Calculated properties

The reaction AlCl3(g) + H* → AlCl2* + HCl(g) (exchange with a surface group; the molecule's Cl atom bonds to the surface group's H atom, and the rest of the molecule stays on the surface) at a surface In atom on H-covered InN(0001) surface (H adatoms at 0.75 per surface atom, 1.30 nm² cell) was studied in r²SCAN+rVV10, where its Cl-H distance at the transition state (a bond that the reaction forms) equals 1.48 Å, its In-H distance at the transition state (a bond that the reaction breaks) equals 2.26 Å, its Al-Cl distance at the transition state (a bond that the reaction breaks) equals 2.50 Å and its lower bound on the transition state's imaginary frequency equals 438 cm-1.